Computed values

Our DFT code (r2SCAN) run on Ti on 3-plane AlP on GaP(110) finished: electron barrier = 1.61 eV
GGA-PBE run on Nb Σ3(111) GB + Ni finished: segregation energy = -1.10 eV per solute, embrittling potency = -0.598 eV per solute, segregation energy of the least bound solute = -1.10 eV, boundary expansion = 0.440 Å
r2SCAN meta-GGA run on sodium thioantimonate [Cmc21, No. 36], metal: Na finished: reduction limit against Na = 1.86 V, capacity for Na of the first step of reduction = 84 mAh/g, oxidation limit against Na = 2.14 V, capacity for Na of the first step of oxidation = 168 mAh/g
VASP (PBEsol with hybrid band edges) run on GaSe, doped with 10^17.3 cm⁻³ Cd and 10^19.5 cm⁻³ Te, grown at 900 °C with anion share 0.8 finished: log10 of the holes per cm³ = 15.69, log10 of the compensating charge per cm³ = 17.12, log10 of the solubility per cm³ = 18.27, supersaturation = -0.407 eV
G₀W₀@r2SCAN run on F3 In1 Sn1 [P-1, No. 2], against: Si finished: calculated band gap by G0W0 = 3.72 eV
HSE06 hybrid DFT run on Ga3Al2P5 [Cmc21] finished: calculated least direct gap = 2.57 eV
HSE06+D3 run on zinc-blende aluminum phosphide finished: energy of formation = -0.68 eV/atom; vs lab value: formation enthalpy = -39.8 kcal/mol (298 K)
r2SCAN+rVV10 run on Cd4 Ge3 Se10 [C2, No. 5] finished: calculated least direct gap = 1.69 eV
r2SCAN meta-GGA run on MgBi [R-3m] finished: energy of formation = -0.22 eV/atom
HSE06 hybrid DFT run on rubidium orthovanadate [Pmmn, No. 59] finished: calculated band gap = 5.45 eV
r2SCAN meta-GGA run on Heusler Ni2MnSn [Fm-3m] finished: density = 8.86 g/cm³, energy above competing phases = 10 meV/atom, cohesive energy = 4.19 eV/atom, states at Fermi level = 0.50 per eV per atom
r2SCAN meta-GGA run on Ir2 Si2 Th1 [I4/mmm, No. 139] finished: net moment = 0.00 μB/atom
the study of doping limits (r2SCAN, against HSE06's band edges) run on Li1 O1 Rb1 [Pnma, No. 62] finished: p-type doping limit above the valence-band top = -0.15 eV, n-type doping limit below the conduction-band bottom = 0.70 eV
PET-MAD corrected by r2SCAN, by classical dynamics run on Cu8 Rb3 S6 [C2/m, No. 12] finished: activation energy of Cu's diffusion in the perfect crystal, in dynamics under a potential corrected by DFT = 0.64 eV
r2SCAN meta-GGA run on B2 La1 Rh3(10-12) slab [P6/mmm, No. 191] finished: work function = 3.52 eV
r2SCAN+rVV10 run on tantalum arsenide(110) slab [I41md, No. 109] finished: surface energy = 2.34 J/m2
r2SCAN meta-GGA run on Be1 Os1 [Pm-3m, No. 221] finished: net moment = 0.00 μB/atom
r2SCAN meta-GGA run on cesium hafnium chloride [Fm-3m, No. 225] finished: density = 3.78 g/cm³, energy above competing phases = -69 meV/atom, cohesive energy = 4.07 eV/atom; vs lab value: density = 3.9 g/cm³ (single crystal)
band alignment in G0W0 (on r2SCAN's bands) run on beta-hafnium nitride iodide(0001) slab finished: ionisation energy by G0W0 = 6.31 eV, electron affinity by G0W0 at the most stable face = 3.95 eV
r2SCAN+rVV10 run on YPdPb [F-43m], (100) surface finished: work function = 4.09 eV
rev-vdW-DF2 run on I2 La2 Te1 [R-3m, No. 166] finished: net moment = 0.00 μB/atom
r2SCAN meta-GGA run on Ga2 In6 O8 Pt1 [Fm-3m, No. 225] finished: volume = 14.8 Å³/atom
r2SCAN meta-GGA run on Chevrel-phase ErMo6Se8 (remark: 4f moments left out) finished: net moment = 0.00 μB/atom
r2SCAN+rVV10 run on barium imide [I4mm, No. 107] finished: energy of formation = -0.79 eV/atom; vs lab value: BaNH (Fm-3m): formation enthalpy = -53.8 kcal/mol (298 K)